Calculated properties

Crystal	Symmetry	Case	Theory	Remark	Relaxation volume (charge 0) [Å³]
InGaZnO4	P2/m	N on O's site next to a vacancy of In, with its cations ordered, in its lowest form at each charge	HSE	not checked against measurements	9.0